Simulation summary

Within r²SCAN, harmonic, β-Ga2Se3 in Cc is found to have a top of the phonon spectrum by r2SCAN of 298 cm⁻¹, a lowest phonon among the waves that double the cell (negative if imaginary) by r2SCAN of 40 cm⁻¹, a ratio of the lowest phonon gap's upper edge to its lower (1 if there is no gap) by r2SCAN of 1.15 and a harmonic heat capacity per volume at 298 K by r2SCAN of 1.546 MJ/(m³·K). Within r²SCAN, harmonic, SnZnCu$_2$Se$_2$S$_2$ in No. 42 is found to have a top of the phonon spectrum by r2SCAN of 329 cm⁻¹, a lowest phonon among the waves that double the cell (negative if imaginary) by r2SCAN of 46 cm⁻¹, a ratio of the lowest phonon gap's upper edge to its lower (1 if there is no gap) by r2SCAN of 1.04, a root-mean-square displacement of Sn along one axis at 0 K by r2SCAN of 0.0385 Å, a mean frequency of Sn's vibrations by r2SCAN of 139 cm⁻¹ and a mean force constant of Sn by r2SCAN of 187 N/m.